Al2NP (R3m), (11-20) surface, 8.7 Å film; LAK; VBM depth below vacuum: 5.26 eV
NaAlSe2 (C2/m), (001) surface, 11.3 Å film; r²SCAN; VBM depth below vacuum: 6.51 eV
rhombohedral ZrLa2CaO6 (R-3), (11-20) surface plane, 6.0 Å film; HSE06; VBM depth below vacuum: 6.06 eV
Sc2BiSbTe6 (Pm), sheet, 1 layer; HSE06+D3 (remark: doubtful); VBM depth below vacuum: 4.94 eV
orthorhombic WSTe (Pmma), ultrathin sheet, 3 layers; r2SCAN+D3(BJ); VBM depth below vacuum: 4.91 eV
monoclinic VHfO4 (P21/c), (001) surface plane, 4.9 Å film; HSE06; VBM depth below vacuum: 7.43 eV
Al5NP3As (Imm2), (100) surface, 7.5 Å film; rMS-RPBEl; VBM depth below vacuum: 5.23 eV
trigonal K2CsAt3 (P-3m1), (10-10) surface plane, 18.1 Å film; HISS; VBM depth below vacuum: 5.30 eV
monoclinic Mo2Sn2S5Se3 (Cm), ultrathin sheet, 2 layers; LDA (remark: doubtful); VBM depth below vacuum: 5.42 eV
CdI2-type VBr2 (P-3m1), sheet, 1 layer; r2SCAN+D3(BJ)+SOC (remark: not the ground state); VBM depth below vacuum: 5.27 eV
In4GaAs5 (I-4m2), (100) surface, 6.4 Å film; PBEsol; VBM depth below vacuum: 4.87 eV
trigonal Zn2KRbP2 (P-3m1), (11-20) surface plane, 6.1 Å film; HSE06; VBM depth below vacuum: 4.22 eV
rhombohedral Hf3S2SeTe3 (R3), ultrathin sheet, 2 layers; HSEsol; VBM depth below vacuum: 5.04 eV
monoclinic MoWSSe3 (P21/m), ultrathin sheet, 2 layers; optB86b-vdW; VBM depth below vacuum: 5.09 eV
BiSbSeTe2, substitutional Ge impurity at the Sb site (GeSb) in a sheet, 1 in 7; HSE12s (remark: doubtful); VBM depth below vacuum: 5.55 eV
tetragonal MnMg4STe4 (I-4), (100) surface plane, 4.9 Å film; PBEsol; VBM depth below vacuum: 5.32 eV
Pb2CdTe3 (Immm), (001) surface, 13.2 Å film; HSE06; VBM depth below vacuum: 4.77 eV
tetragonal MgLiBN2 (I-4m2), (100) surface plane, 15.1 Å film; rMS-RPBEl; VBM depth below vacuum: 4.62 eV
GeSi3 (I-42d), (110) surface, 11.6 Å film, hydrogen-capped; PBEsol; VBM depth below vacuum: 4.54 eV
orthorhombic HgSr2AsSb (Cmc21), (100) surface plane, 6.9 Å film; r2SCAN+D3(BJ); VBM depth below vacuum: 4.02 eV
monoclinic TaCsSBr4 (C2), (100) surface plane, 11.3 Å film; vdW-DF-cx; VBM depth below vacuum: 6.56 eV
monoclinic AlGa2InO6 (C2/c), (001) surface plane, 10.4 Å film; r²SCAN; VBM depth below vacuum: 6.90 eV
InAlPAs (Pmm2), (010) surface, 10.2 Å film; LDA; VBM depth below vacuum: 5.14 eV
trigonal B3P2As (P3m1), (11-20) surface plane, 9.8 Å film; r²SCAN; VBM depth below vacuum: 5.60 eV
Mg2BN2Br, (010) slab, about 10 Å thick, with P for the outermost B; r²SCAN; VBM depth below vacuum: 4.94 eV
triclinic CdLiCsO2 (P-1), (010) surface plane, 22.5 Å film; r2SCAN+D4; VBM depth below vacuum: 3.80 eV
orthorhombic GeSiO4 (Cmmm), (010) surface plane, 15.3 Å film; TASK; VBM depth below vacuum: 8.00 eV
monoclinic In2CaSr2As4 (C2/m), (110) surface plane, 8.1 Å film; HSE06; VBM depth below vacuum: 4.43 eV
tetragonal MgBaAsF (P4/nmm), (100) surface plane, 6.5 Å film; PBEsol; VBM depth below vacuum: 3.66 eV
PdN2O6, neutral O vacancy (VO) (site 1 of 3) in a sheet, 36-atom cell; PBEsol (remark: doubtful); VBM depth below vacuum: 7.03 eV
monoclinic NbBa2Li3N4 (C2/c), (001) surface plane, 19.1 Å film; optB88-vdW; VBM depth below vacuum: 3.31 eV
monoclinic VSr2N3 (C2/c), (001) surface plane, 18.3 Å film; r2SCAN+rVV10; VBM depth below vacuum: 4.03 eV